Computed values

Calculations on Nb4TaSr2CO8 (space group No. 42) (middle one of the dopant pairs) with DFT-r2SCAN yield a d_min(C–C) of 3.749 Å.